First-principles data

Within r²SCAN, Y2Rh2Ag (P4/mbm) is found to have a L* value of 81, a redness (a*) of 0.00, a color parameter b* of 1 and a C*_ab of 1.
Sr2CuAs2 (C2/m) was studied in r²SCAN+rVV10, where its L* value equals 70, its redness (a*) equals 0.00, its color parameter b* equals 0.00 and its C*_ab equals 0.00.
Within r²SCAN, Ca4ZrPd5 (P4/mmm) is found to have a L* value of 83, a redness (a*) of 0.00, a color parameter b* of 16 and a C*_ab of 16.
Within r²SCAN, Zn7Co (Fm-3m, no. 225) is found to have a L* value of 86, a redness (a*) of -2, a color parameter b* of 3 and a C*_ab of 4.
Within r²SCAN, GaZnAu3 (P2_1/m, no. 11) is found to have a L* value of 90, a redness (a*) of 0.00, a color parameter b* of 3 and a C*_ab of 3.
Ga3Ag2Ca (P6/mmm, no. 191) was studied in r²SCAN, where its L* value equals 79, its redness (a*) equals 8, its color parameter b* equals -4 and its C*_ab equals 9.
Within r²SCAN, TaPd8Au2 (C2/m) is found to have a L* value of 84, a redness (a*) of 0.00, a color parameter b* of 4 and a C*_ab of 4.
Ni5Nd2B4 (C2/m, no. 12) was studied in r²SCAN, where its L* value equals 75, its redness (a*) equals 3, its color parameter b* equals 2 and its C*_ab equals 3.
Within r²SCAN, Tc2PuGe2C (P4/mmm, no. 123) is found to have a L* value of 77, a redness (a*) of -2, a color parameter b* of 4 and a C*_ab of 5.
Within r²SCAN, ScMgRhGa (F-43m) is found to have a L* value of 68, a redness (a*) of -2, a color parameter b* of -1 and a C*_ab of 2.
ScZnGaSi (Pmmm) was studied in r²SCAN, where its L* value equals 85, its redness (a*) equals -1, its color parameter b* equals 1 and its C*_ab equals 2.
Within r²SCAN, Al4Co (Cmmm, no. 65) is found to have a L* value of 81, a redness (a*) of 1, a color parameter b* of 4 and a C*_ab of 4.